DFT results

formula  space group  case  functional  calculated band gap [eV]
Pb3Ge5Se2Te6  Cm, No. 8  +1% uniaxial strain along [100], other dimensions held  PBEsol  0.28
germanium monoxide  Cmce, No. 64  -  LDA  1.83